Simulation summary

Within r2SCAN+rVV10, YSb<sub>3</sub>S<sub>6</sub> [P2<sub>1</sub>/m] (calculated at 300 K) is found to have a lattice thermal conductivity within one 100 nm grain (a) of 0.70 W/(m K), a lattice thermal conductivity within one 100 nm grain (b) of 2.5 W/(m K) and a lattice thermal conductivity within one 100 nm grain (c) of 0.57 W/(m K).